ordered RuSb0.5As1.5 (Pm)
functional: r2SCAN meta-GGA
remark: signs depend on the cell's orientation
piezoelectric coefficient d31: 0.6 pC/N
piezoelectric coefficient d32: -0.5 pC/N
piezoelectric coefficient d33: -0.6 pC/N
piezoelectric coefficient d35: -0.1 pC/N

SrNbAsO6 (P312)
functional: r2SCAN meta-GGA
remark: signs depend on the cell's orientation
piezoelectric coefficient d14: -7.7 pC/N
piezoelectric coefficient d22: 3.1 pC/N

TiV2O6 (Cm)
functional: r²SCAN+U and HSE06
remark: signs depend on the cell's orientation
piezoelectric coefficient d11: 3.6 pC/N
piezoelectric coefficient d12: -7.2 pC/N
piezoelectric coefficient d13: 4.1 pC/N
piezoelectric coefficient d15: -9.8 pC/N
piezoelectric coefficient d24: 2.6 pC/N
piezoelectric coefficient d26: -4.5 pC/N

MnTiV2O6 (P1)
functional: r²SCAN+U and HSE06
remark: signs depend on the cell's orientation
piezoelectric coefficient d31: -1.3 pC/N
piezoelectric coefficient d32: -0.9 pC/N
piezoelectric coefficient d33: 1.2 pC/N
piezoelectric coefficient d34: -2.4 pC/N
piezoelectric coefficient d35: -0.6 pC/N
piezoelectric coefficient d36: 0.5 pC/N

Sr2YNi2AlO7 (Ima2)
functional: r²SCAN+U and HSE06
remark: signs depend on the cell's orientation
piezoelectric coefficient d15: 0.6 pC/N
piezoelectric coefficient d24: -1.0 pC/N
piezoelectric coefficient d31: 2.8 pC/N
piezoelectric coefficient d32: -0.9 pC/N
piezoelectric coefficient d33: -2.3 pC/N

AgMg2AlS4 (I-42m)
functional: r2SCAN meta-GGA
remark: signs depend on the cell's orientation
piezoelectric coefficient d14: -9.8 pC/N
piezoelectric coefficient d36: -7.3 pC/N

GaAlS3 (Cc)
functional: r2SCAN meta-GGA
remark: signs depend on the cell's orientation
piezoelectric coefficient d31: 0.9 pC/N
piezoelectric coefficient d32: 3.1 pC/N
piezoelectric coefficient d33: -0.1 pC/N
piezoelectric coefficient d35: 4.2 pC/N

rhombohedral perovskite CsGeBr3
functional: r²SCAN+rVV10 and r²SCAN
remark: signs depend on the cell's orientation
piezoelectric coefficient d15: -27.7 pC/N
piezoelectric coefficient d22: 1.3 pC/N
piezoelectric coefficient d31: -3.2 pC/N
piezoelectric coefficient d33: -28.7 pC/N

Sr4Zr4O11 (P1)
functional: r2SCAN meta-GGA
remark: signs depend on the cell's orientation
piezoelectric coefficient d21: 0.0 pC/N
piezoelectric coefficient d22: 2.6 pC/N
piezoelectric coefficient d23: -0.1 pC/N
piezoelectric coefficient d24: -2.9 pC/N
piezoelectric coefficient d25: -1.1 pC/N
piezoelectric coefficient d26: 2.5 pC/N

ordered ZnSe0.875S0.125 (F-43m)
functional: r2SCAN meta-GGA
remark: signs depend on the cell's orientation
piezoelectric coefficient d14: -0.3 pC/N

Mg7Al22O40 (Cm)
functional: r2SCAN meta-GGA
remark: signs depend on the cell's orientation
piezoelectric coefficient d31: 0.0 pC/N
piezoelectric coefficient d32: -0.2 pC/N
piezoelectric coefficient d33: 0.2 pC/N
piezoelectric coefficient d35: -0.4 pC/N

Zn3(BO3)(PO4) (Cm)
functional: r2SCAN meta-GGA
remark: signs depend on the cell's orientation
piezoelectric coefficient d11: 3.6 pC/N
piezoelectric coefficient d12: 1.9 pC/N
piezoelectric coefficient d13: -4.1 pC/N
piezoelectric coefficient d15: -19.0 pC/N
piezoelectric coefficient d24: 11.0 pC/N
piezoelectric coefficient d26: -1.3 pC/N

LaMgAl11O19 (P63mc)
functional: r2SCAN meta-GGA
remark: signs depend on the cell's orientation
piezoelectric coefficient d15: 0.8 pC/N
piezoelectric coefficient d31: 0.5 pC/N
piezoelectric coefficient d33: -2.5 pC/N

AgCrTeO6 (Cc)
functional: r²SCAN and HSE06
remark: signs depend on the cell's orientation
piezoelectric coefficient d31: 0.3 pC/N
piezoelectric coefficient d32: -1.9 pC/N
piezoelectric coefficient d33: 4.3 pC/N
piezoelectric coefficient d35: 7.2 pC/N

Lu3Y13O24 (C2)
functional: r2SCAN meta-GGA
remark: signs depend on the cell's orientation
piezoelectric coefficient d14: 0.1 pC/N
piezoelectric coefficient d16: -0.1 pC/N
piezoelectric coefficient d21: 0.0 pC/N
piezoelectric coefficient d22: 0.0 pC/N
piezoelectric coefficient d23: 0.1 pC/N
piezoelectric coefficient d25: 0.0 pC/N

CdZnO2 (P3m1)
functional: r2SCAN meta-GGA
remark: signs depend on the cell's orientation
piezoelectric coefficient d15: -39.3 pC/N
piezoelectric coefficient d22: 7.3 pC/N
piezoelectric coefficient d31: -7.0 pC/N
piezoelectric coefficient d33: 11.9 pC/N

ZnMnFe4O8 (F-43m)
functional: r²SCAN+U and HSE06
remark: signs depend on the cell's orientation
piezoelectric coefficient d14: 1.5 pC/N

KSmGeSe4 (P21)
functional: r²SCAN+rVV10 and r²SCAN
remark: signs depend on the cell's orientation
piezoelectric coefficient d34: -3.4 pC/N
piezoelectric coefficient d36: 1.6 pC/N

BaAgPdF6 (P1)
functional: r²SCAN and HSE06
remark: signs depend on the cell's orientation
piezoelectric coefficient d31: -2.1 pC/N
piezoelectric coefficient d32: 5.1 pC/N
piezoelectric coefficient d33: -4.1 pC/N
piezoelectric coefficient d34: 5.8 pC/N
piezoelectric coefficient d35: 0.6 pC/N
piezoelectric coefficient d36: -0.9 pC/N

melilite-type Sr2CoGe2O7
functional: r²SCAN+U and HSE06
remark: signs depend on the cell's orientation
piezoelectric coefficient d14: 4.2 pC/N
piezoelectric coefficient d36: -0.8 pC/N

InSe3 (P1)
functional: r²SCAN+rVV10 and r²SCAN
remark: signs depend on the cell's orientation
piezoelectric coefficient d21: 0.3 pC/N
piezoelectric coefficient d22: -12.5 pC/N
piezoelectric coefficient d23: 8.6 pC/N
piezoelectric coefficient d24: 0.8 pC/N
piezoelectric coefficient d25: -5.6 pC/N
piezoelectric coefficient d26: -9.2 pC/N

MgCdSi2As4 (I-4)
functional: r2SCAN meta-GGA
remark: signs depend on the cell's orientation
piezoelectric coefficient d14: 2.3 pC/N
piezoelectric coefficient d15: 0.7 pC/N
piezoelectric coefficient d31: 1.0 pC/N
piezoelectric coefficient d36: 1.0 pC/N

monoclinic Ga2S3
functional: r2SCAN meta-GGA
remark: signs depend on the cell's orientation
piezoelectric coefficient d31: 0.3 pC/N
piezoelectric coefficient d32: 1.6 pC/N
piezoelectric coefficient d33: -0.7 pC/N
piezoelectric coefficient d35: 1.0 pC/N

LaYCu2O2S2 (P4mm)
functional: r2SCAN meta-GGA
remark: signs depend on the cell's orientation
piezoelectric coefficient d15: -47.8 pC/N
piezoelectric coefficient d31: -2.1 pC/N
piezoelectric coefficient d33: 2.0 pC/N